DFT results

r2SCAN gives Re incorporated on the Ti sublattice in cubic SrTiO₃ (Pm-3m) a net atomic charge of Re from Bader analysis, defect charge state +3 of 3.12 e, a net atomic charge of Re from Bader analysis, defect charge state +2 of 2.87 e, a net atomic charge of Re from Bader analysis, defect charge state +1 of 2.60 e, a net atomic charge of Re from Bader analysis, defect charge state 0 of 2.36 e and a net atomic charge of Re from Bader analysis, defect charge state -3 of 1.92 e.